When B1 Na1 Pd3 (space group Pm3̄m) is calculated with r²SCAN, the density is 8.01 g/cm³, the energy above competing phases is 43 meV/atom, the cohesive energy is 4.21 eV/atom and the states at Fermi level is 0.10 per eV per atom.

When MgSiAsP (space group I212121) is calculated with r²SCAN, the density is 2.98 g/cm³, the energy above competing phases is 4 meV/atom and the cohesive energy is 3.63 eV/atom.

When Nb1 O24 Pb8 Ti7 (space group Pm3̄m) is calculated with HSE06, the density is 8.39 g/cm³.

We ran r²SCAN+rVV10 on As3 Sb1 Se6 (space group P2₁/m) and found that its density is 5.31 g/cm³, its energy above competing phases is 27 meV/atom and its cohesive energy is 2.97 eV/atom.